Calculated properties

Calculations on the (11-20) Pb2SSe surface (R-3m) (6.4 Å thick layer) with MACE-MPA-0 (machine-learned potential) yield a surface energy per unit area of 0.4 J m-2.

With PBE, we obtain for the (111) facet of Mo-Ir compound MoIr3 (Pm-3m) (11.1 Å thick layer) (remark: doubtful: it includes the strain energy of another functional's geometry) a surface energy per unit area of 2.3 J m-2.

With PBEsol, we obtain for the (010) facet of PbCrO4 (lead chromium oxide) (Cmmm) (6.7 Å thick layer) a surface energy per unit area of 0.5 J m-2.

With PBEsol, we obtain for the (11-20) wurtzite AlP surface (5.8 Å thick layer) a surface energy per unit area of 1.0 J m-2.

With LDA, we obtain for the (001) B1 NbC surface (17.9 Å thick layer) (remark: doubtful: it includes the strain energy of another functional's geometry) a surface energy per unit area of 1.8 J m-2. Measurements on NbC (Fm-3m) find a mean surface energy of 2.35 J/m².

With PBEsol, we obtain for the (11-20) hcp Tl surface (8.6 Å thick layer) a surface energy per unit area of 0.4 J m-2. Measurements on Tl (phase not stated) find a mean surface energy of 0.562 J/m² (545 K, in vacuum or argon).

Calculations on the (110) facet of Fe-Co-Ni compound Fe5Co4Ni (P4/mmm) (5.9 Å thick layer) with EAM (force field) yield a surface energy per unit area of 1.7 J m-2.

With LDA, we obtain for the (0001) alpha-quartz SiO2 surface (9.1 Å thick layer) (remark: doubtful: it includes the strain energy of another functional's geometry) a surface energy per unit area of 2.5 J m-2. When SiO2 (quartz, P3121) is measured, the mean surface energy is 0.78 J/m² (powder).

With PBEsol, we obtain for the (100) surface of HfNbO4 (I-4m2) (6.0 Å film) a surface energy per unit area of 0.9 J m-2.

With PBEsol, we obtain for the (110) surface of thortveitite (Sc2Si2O7) (C2/m) (10.2 Å film) a surface energy per unit area of 1.0 J m-2.

Calculations on the (001) surface of CsSeO4 (I41/amd) (14.6 Å film) with SevenNet-l3i5 (machine-learned potential) yield a surface energy per unit area of 0.1 J m-2.

Calculations on the (010) facet of VTaNbC3 (vanadium tantalum niobium carbide) (Imm2) (6.6 Å thick layer) with PBE yield a surface energy per unit area of 1.4 J m-2.

With PBE, we obtain for the (100) facet of W2MoSi6 (tungsten molybdenum silicide) (Fmmm) (9.1 Å thick layer) a surface energy per unit area of 2.2 J m-2.

Calculations on the (010) surface of PdAuSn8 (C222) (17.3 Å film) with r2SCAN (remark: doubtful: it includes the strain energy of another functional's geometry) yield a surface energy per unit area of 0.4 J m-2.

Calculations on the (11-20) facet of NbAlN2 (niobium aluminum nitride) (P-3m1) (5.8 Å thick layer) with MACE-MPA-0 (machine-learned potential) yield a surface energy per unit area of 1.9 J m-2.

With PBE, we obtain for the (010) In3NPAs surface (Cm) (8.1 Å thick layer) a surface energy per unit area of 0.5 J m-2.